{"formula": "O_i defect in an MIM stack, Pt(111)/a-SiO2/Pt(111)", "case": "N = 9.9×10¹³ cm⁻², 2.0 Å from the electrode's outermost plane at interface 1", "xc": "HSE06", "remark": "one site in one model; run without spin", "Bader electrons gained by the electrode from the defect": -0.91, "oxygen Bader charge [e]": -1.28}
{"formula": "silicon (Si)", "case": "tellurium–vacancy pair, charge +1, spin 1/2, about Cs symmetry, nucleus: Si with 4 Si at 2.34 to 2.38 Å, 5.94 Å from the atom with the most spin, mean of 2 alike", "xc": "HSE06", "local spin population from Voronoi analysis [electrons]": 0.021, "integrated s spin density inside the atomic PAW sphere [electrons]": 0.002, "site-projected net spin of p character (PAW sphere) [electrons]": 0.009}